DFT results

| Compound | Symmetry | Case | Theory | Result | experiment |
|---|---|---|---|---|---|
| ordered Hf₀.₅Zr₀.₅CuSn₄Sb₂ | #139 | - | DFT-r2SCAN | V/N 24.7 Å³ per atom | - |
| CsBa₃CN₅F₄ | #67 | - | DD-RSH-CAM | computed band gap energy Eg from DD-RSH-CAM 5.94 eV | - |
| InGaAs2 | F-43m | - | DFT-HSE06 | computed band-gap energy 0.42 eV | Ga0.5In0.5As (alloy, F-43m): band gap = 0.75 eV |
| Zn6As3Br2Cl | I212121 | - | DFT-r2SCAN | computed band-gap energy 1.71 eV | - |
| Ir₃Pb₃O₁₁ | #201 | - | DFT-r2SCAN | V/N 12.7 Å³ per atom | - |
| Sc₅Sr₂O₉(1 1 1) slab | #12 | - | DFT-r2SCAN | surface energy σ 1.22 J/m^2 | - |
| BaCuSi | C2/m | (010) surface | DFT-r2SCAN | vacuum work function 1.64 eV | - |
| K3NbO3(O2) | Pnma | (101) surface | DFT-r2SCAN | surface energy σ 0.37 J/m^2 | - |
| Os₅TaTi₃Ge(1 0 0) slab | #11 | - | DFT-r2SCAN | surface energy σ 2.87 J/m^2 | - |
| Ru₃La₈Si₁₂ | #187 | - | DFT-r2SCAN | E_form -0.79 eV/atom | - |
| Sn₄In₇Zn₄MoP₁₆ | #81 | - | DFT-HSE06 | computed band-gap energy 0.83 eV | - |
| WSc₄Lu₂N₈ | #12 | - | DFT (LDA) | mass per unit volume 7.71 g/cm^3; energy relative to competing phases 77 meV per atom | - |
| ordered Sn₀.₅Ge₀.₅Te₀.₅S₀.₅(101̄7) slab | #160 | - | DFT-r2SCAN | surface energy σ 0.20 J/m^2 | - |
| InCuSc₂ | #225 | face: (1 0 0) | a learned potential, on slabs that it relaxed and DFT didn't | mean surface energy γ of the equilibrium morphology (slabs relaxed by ML force field, not by DFT) 1.46 J/m^2; Wulff area fraction of the main facet family from slabs relaxed with a machine-learning potential but not with DFT 54 %; flatness of the Wulff polyhedron based on surface slabs relaxed only with a machine-learned force field 1; equilibrium crystal shape (ECS) elongation from MLFF-relaxed slabs without DFT relaxation 1; equilibrium morphology sphericity (slabs optimised by ML potential, not by DFT) 0.96; area fraction of {100} facets in the Wulff shape (MLIP-relaxed slabs, no DFT relaxation) 1 % | - |
| MgCu₂GeSe₄ | #121 | - | DFT-r2SCAN | V/N 22.6 Å³ per atom | - |
| Sr₆AlZr₂Ge₂TaO₁₈(1 0 0) slab | #87 | - | DFT-r2SCAN | surface energy σ 1.42 J/m^2 | - |
| Ti₅O₂₅As₆ | #148 | - | DFT-HSE06 | E_form -2.05 eV/atom | - |
| PdLaSe(101̄4) slab | #194 | - | DFT-PBEsol | surface energy σ 0.72 J/m^2 | - |
| AlPt₈ | #65 | - | DFT-r2SCAN | E_form -0.32 eV/atom | - |
| Mn₂Bi₃SbSeS₇ | #11 | - | r2SCAN+rVV10 | largest local moment 4.26 Bohr magnetons; Js 0.00 T; E(lowest non-FM order) − E(FM) -18 meV per magnetic atom | - |
| In₃Ru₄Zr₆ | #139 | - | DFT-PBEsol | magnetic moment per atom 0.00 Bohr magnetons per atom | - |
| BeMgI₄ | #23 | - | DFT-HSE06 | computed direct band gap 5.01 eV; computed Eg^SOC 4.64 eV | - |
| V₂TiC | #63 | - | DFT-r2SCAN | V/N 11.4 Å³ per atom | - |
| Hg₂Ru₆Ta₁₁(0 0 1) slab | #139 | - | the study of adsorption in HSE06 (starting from r2SCAN's structures) | Ead of O using HSE06 2.52 eV | - |